DFT results

Within DFT-PBEsol, InGa2AlO6 in R3 is found to have an average volume per atom of 10.1 Å3/atom.